First-principles data

r2SCAN+D3(BJ) run on HfPt2Se6 (space group P-3m1, No. 164), at 8 GPa finished: density of states N(E) averaged over approximately E_F ± 0.2 eV = 0.123 states/eV per atom